Computed values

formula & symmetry & case & theory & remark & result \\
\hline
monoclinic HfO$_2$ & - & Ta–In defect pair ($\mathrm{Ta_{Hf}}$–$\mathrm{In_{Hf}}$), charge -1, spin 1/2, about C1 symmetry, nucleus: Hf with 7 O at 2.04 to 2.24 Å, 3.41 Å from the atom with the most spin & hybrid DFT (HSE06) & hardly checked against measurements for such a metal; the isotropic part lacks core polarization & principal component of A(¹⁷⁷Hf) with the smallest absolute value 22.4 MHz; ¹⁷⁷Hf principal hyperfine coupling constant (middle by magnitude) 23.6 MHz; ¹⁷⁷Hf principal hyperfine coupling constant (largest in magnitude) 24.1 MHz \\
cubic ZnSe & - & substitutional P impurity at the Zn site ($\mathrm{P_{Zn}}$), charge +1, no free-carrier scattering, 1e20 defects/cm³ & PBEsol (partly with r2SCAN force constants) + T-matrix and Boltzmann transport & the same calculation in r2SCAN missed its lab check on dopants that give free carriers; the defect's scattering is probably a little low; from a small supercell, whose images affect the defect strongly & κ$_{ph}$ at 300 K for a 20 nm phonon-boundary scattering length 2.88 W/m-K; κ$_{ph}$ at 300 K for a 100 nm phonon-boundary scattering length 4.68 W/m-K; κ$_{ph}$ at 300 K for a 1000 nm phonon-boundary scattering length 6.61 W/m-K \\
monoclinic ZrO$_2$ & - & C–C defect pair ($\mathrm{C_{O}}$–$\mathrm{C_{O}}$), charge +1, spin 1/2, on the O site with 3 Zr at a mean 2.09 Å and the O site with 3 Zr at a mean 2.09 Å, about C1 symmetry, nucleus: O with 4 Zr at 2.13 to 2.34 Å, 2.74 Å from the atom with the most spin & r2SCAN on HSE06 geometries & in a test radical the isotropic part was over 25% off the all-electron value & isotropic part of the ¹⁷O hyperfine tensor -5.87 MHz; ¹⁷O anisotropic HFCC A$_{aniso}$ (A∥ = A$_{iso}$ + 2A_aniso) -2.06 MHz \\
gaseous Pt(CH3)2(PH2)Cp & - & - & ωB97X-D3(BJ) & - & permanent electric dipole moment (μ) 2.44 D \\
reaction Ru(C6H6)(chd)* → Ru(cyclo[CH2CHCHCHCHCH])(C6H6)* + H* on Al-terminated RuAl(100) precovered with 22.3 Ru per nm² & - & 1.61 nm² cell, chd: 1,3-cyclohexadiene & optB88-vdW//rev-vdW-DF2 & the same calculation in rev-vdW-DF2 missed its lab check on clean surfaces' barriers; the surface itself rearranges; an adsorbate's ring lies on the surface, and has nearly left its metal; it may split as it lands; the barrier may be far too high, as the path may not begin at the reactant's lowest pose; the saddle has no imaginary mode on a rigid slab; the program warned about an electronic state; the search may have missed a lower arrangement of the layer; DFT didn't follow the whole path & forward activation barrier from the adsorbed reactant 1.44 eV \\
diamond-cubic Ge & - & Ti interstitial ($\mathrm{Ti_{i}}$), at the measured lattice, charge +2, spin 1, about C3v symmetry, nucleus: Ge with 4 Ge at 2.45 to 2.57 Å and 1 Ti at 2.83 Å, 2.83 Å from the atom with the most spin, mean of 3 alike & hybrid DFT (HSE06) & - & spin-up minus spin-down electron count in the atom's Voronoi cell 0.032 electrons; integrated s spin density inside the atomic PAW sphere -0.001 electrons; p-orbital spin population in the atom's PAW sphere 0.004 electrons; d-orbital spin population in the atom's PAW sphere 0.002 electrons \\
CO-precovered (3.6 nm⁻²), Si-terminated CoSi$_2$(111) with adsorbed SiHI$_2$ & - & 1.12 nm² cell & rev-vdW-DF2 & this method missed its lab check on clean surfaces; an adsorbed state may be short-lived & adsorption energy difference from the bare surface (positive if weaker) 0.32 eV \\
a-InGaZnO (In:Ga:Zn = 1:4:1) & - & In atom (neighbours O at 2.08, 2.11, 2.12, 2.16 and 2.16 Å; nearest metal Ga at 3.10 Å; 5.75 Å from the defect) at an O vacancy holding one H (charge 0; as H on metal; the missing O was bonded to 1 In, 1 Ga and 1 Zn; nearest metals In at 1.9 Å, Ga at 1.9 Å, Zn at 2.3 Å, Ga at 3.5 Å and Ga at 3.7 Å) & DFT (r2SCAN) & a learned potential made the glass; it may ionize in a larger cell; this form is never the stable one in HSE06 & local s spin magnetization inside the PAW sphere 0.011 electrons; p-orbital spin population in the atom's PAW sphere 0.002 electrons; d-orbital spin population in the atom's PAW sphere 0.000 electrons \\
4H-SiC & - & Cl–C defect pair ($\mathrm{Cl_{C}}$–$\mathrm{C_{Si}}$), 4H polytype, charge +2, spin 1/2, on the hexagonal site of Si and the quasi-cubic site of C, about Cs symmetry, nucleus: Si with 4 C at 1.88 to 1.94 Å, 3.06 Å from the atom with the most spin, mean of 2 alike & DD-PBE0 on HSE06 geometries & - & spin-up minus spin-down electron count in the atom's Voronoi cell 0.019 electrons \\
Mo$_3$Al & Pm-3n & substitutional K impurity at the Mo site ($\mathrm{K_{Mo}}$) & RPBE on r2SCAN geometries & not checked against measurements & solution energy of K relative to bulk K and bulk Mo 7.10 eV \\
beta-Si$_3$N$_4$ & - & O–Hf defect pair ($\mathrm{O_{N}}$–$\mathrm{Hf_{Si}}$), charge 0, spin 1/2, on the N site with 3 Si at a mean 1.73 Å, about Cs symmetry, nucleus: Si with 1 O at 1.70 Å and 3 N at 1.70 to 1.75 Å, 2.96 Å from the atom with the most spin & r2SCAN on HSE06 geometries & this charge is never the stable one & spin-up minus spin-down electron count in the atom's Voronoi cell 0.015 electrons \\
amorphous Ga-Zn oxide (Ga:Zn = 1:2) & - & Ga atom (bonded to 4 O; 2.69 Å from the defect) at interstitial H (charge -1; as H on metal; nearest metals Zn at 1.7 Å, Ga at 1.8 Å, Ga at 2.7 Å, Zn at 2.8 Å and Zn at 3.0 Å) & DFT (r2SCAN) & not checked against measurements; a learned potential made the glass; usually not the lowest form at this charge; includes a lasting rearrangement of the glass; without the cell's charged background, about 0.2 eV higher per unit of positive charge; with the core hole its sign may differ & ΔE$_B$(Ga 1s, initial state) with respect to the pristine-film Ga average 0.15 eV; initial-state contribution to the Ga 1s binding energy shift, referenced to the same atom with no defect present -0.13 eV \\
SiHF$_2$-SiH$_3$ + OH⁻ + N(CH$_3$)$_4$⁺ (aqueous Si–Si cleavage, Si cluster model) & - & 3 further explicit waters, etchant at 1 mol/L, its parts already together, associative path & r2SCAN-D4/SMD//B3LYP-D4 & this method missed its lab check & relative Gibbs energy of the intermediate adduct (25 °C, separated reactants taken as zero) -58.0 kJ mol⁻¹; Gibbs energy ΔG of the second TS (silicon–silicon bond cleavage and hydrogen transfer) relative to the separate reactants at 25 °C -3.8 kJ mol⁻¹; Gibbs free energy of the product complex relative to the separated reactants at 25 °C -167.2 kJ mol⁻¹ \\
gas-phase reaction Ir(hfac)(CO)$_2$ + SiH$_2$Cl$_2$ → Ir(SiH$_2$Cl)(hfac)Cl(CO)$_2$ & - & hfac: hexafluoroacetylacetonate & r2SCAN-D4//ωB97X-D3(BJ) & the same calculation in ωB97M-V missed its lab check on activation energies & activation enthalpy at 298 K relative to the separated reactants on the singlet surface 77.5 kJ mol⁻¹ \\
aqueous H$_2$O$_2$/F⁻ oxidation of the Ge-Si bond in a GeH(SiH$_3$)(OH)-SiH$_3$ cluster representing SiGe & - & 3 further explicit waters, etchant at 1 mol/L, its parts already together, multistep oxidation & LC-ωPBE-D3(BJ)/SMD//B3LYP-D4 & this method missed its lab check & ΔG$_{RC}$ relative to isolated reactants (T = 25 °C) 9.3 kJ mol⁻¹; G(TS1) − G(separated reactants) for Si–O bond formation with H transfer at 25 °C 77.1 kJ mol⁻¹; ΔG(IM1) vs. separated reactants (bond intact, 25 °C) 70.3 kJ mol⁻¹; G$_{rel}$ of the 2nd TS (2 H transfers, T = 25 °C, zero at isolated reactants) 83.2 kJ mol⁻¹; relative Gibbs free energy of intermediate 2 vs. separated reactants, target bond still intact, at 25 °C 67.3 kJ mol⁻¹; Gibbs energy of the third transition state relative to the separated reactants (Ge-O forms, Ge-Si breaks, O-O breaks and 2 H transfers, 25 °C) 122.1 kJ/mol \\
RhH(PF$_3$)$_4$* dissociation to Rh(PF$_3$)$_4$* + H* on CO/Rh(111) with 5.7 CO species/nm² & - & 1.57 nm² cell & harmonic transition-state theory on r2SCAN+rVV10//rev-vdW-DF2 & the same calculation in rev-vdW-DF2 missed its lab check on clean surfaces' barriers; any barrier to entering the layer is left out; the slab's lower magnetic state isn't used; may be too fast, as any rise to the separated fragments isn't counted & log10 of the probability of reaction per impinging gas molecule at 300 °C, provided the layer does not block it 0.0 \\